Simulation summary

* CH<sub>3</sub>NH<sub>3</sub>SnI<sub>3</sub> in Pm, #6: r2SCAN+rVV10 principal EFG component V<sub>zz</sub> at the C site 4.54 ×10²¹ V/m², EFG asymmetry (C) 0.01